r2SCAN+rVV10 gives C24H32N6NiO12 [P-1, triclinic] a V/N of 9 Å³ per atom. r2SCAN predicts that Sr6In5Al [Cmmm] has a V/N of 33 Å³ per atom. r2SCAN predicts that Ga2Au2Pt3 [R-3m, rhombohedral] has a V/N of 17 Å³ per atom. r2SCAN gives Sc6MgSb2 [P-62m] a V/N of 24 Å³ per atom. r2SCAN gives EuCN2 [Pnma, orthorhombic] a V/N of 16 Å³ per atom. r2SCAN predicts that Zn4Au2Ag [P21/m, monoclinic] has a V/N of 16 Å³ per atom. r2SCAN predicts that Hf2CoCu3Al2 [P3m1] has a V/N of 15 Å³ per atom. r2SCAN gives hexagonal MnNiGe [P63/mmc] a V/N of 13 Å³ per atom.